[GW (G0W0 from PBE)] LiSrGaP₂ (I4̄m2), uniaxial ε_[110] = +2%, ε_⊥ = 0: theoretical smallest direct gap = 1.388 eV
[LDA] ordered AlP₀.₅Sb₀.₅ (R3m), at a pressure of 8 GPa (remark: without LO-TO splitting): highest zone-center phonon = 470 cm-1
[SevenNet-0 (machine-learned potential)] InB₃N₂As₂ (P3m1) (remark: doubtful: it includes the strain energy of another functional's geometry): formation energy = 0.58 eV/atom
[GW (G0W0 from PBE)] 2H-AlP, keeping the GaP lattice: theoretical smallest direct gap = 3.464 eV [observed: unstrained AlP (phase not stated): smallest direct gap = 3.62 eV (77 K)]
[PBE+U] EuNi4C (P6/mmm): magnetic moment = 1.13 μB/atom
[r2SCAN] Pt₂Ni₂SiGe₃ (Pm): lattice constant a = 5.480 Å, lattice constant b = 3.576 Å, lattice constant c = 5.983 Å, density = 10.67 g/cm³, mean distance to the nearest neighbour = 2.395 Å, β of the conventional cell = 90.48 °
[r2SCAN] ferroelectric CsH₂PO₄, (001) biaxial strain, ε = -0.8%: static dielectric constant = 5.7 [observed: unstrained CsH2PO4 (P21/m): static permittivity = 6.15 (285 K, at 9.5 GHz)]
[rev-vdW-DF2] Ge4SSe3 (Pm): lattice constant a = 4.390 Å, lattice constant b = 3.838 Å, lattice constant c = 10.91 Å, density = 5.056 g/cm³, mean distance to the nearest neighbour = 2.541 Å, β of the conventional cell = 90.31 °